The reaction O-H* + InMe3 → O-InMe2* + CH4 (first ligand exchange) on hydroxylated m-ZrO2(001) with 7.5 bridging OH per nm² (slab area 1.07 nm² per cell) was studied in r2SCAN+rVV10 (remark: charges from the smooth valence density), where its transition-state Bader charge of the reacting oxygen atom equals -1.27 e, its transition-state Bader charge of the reacting hydrogen atom equals 0.45 e, its transition-state Bader charge of the reacting indium atom equals 1.37 e and its transition-state Bader charge of the reacting carbon atom equals -0.33 e.
Within r2SCAN+rVV10, the reaction O-H* + SiH3(NsBu2) → O-SiH2(NsBu2)* + H2 (first ligand exchange; NsBu2 = di-sec-butylamido) on SiO2(101) (α-cristobalite, 4.9 single silanols/nm²) (slab area 1.63 nm² per cell) (remark: charges from the smooth valence density) is found to have a transition-state Bader charge of the reacting oxygen atom of -1.53 e and a transition-state Bader charge of the reacting silicon atom of 2.82 e.